Computed values

Calculations on Cr2Ir in Cmcm with WC yield a density of states within about 0.2 eV of the Fermi energy of 1.188 states/eV per atom.
With hybrid DFT (HSE06), we obtain for W₂Ni₂TiHf in Imm2, no. 44 a density of states within about 0.2 eV of the Fermi energy of 0.522 states/eV per atom.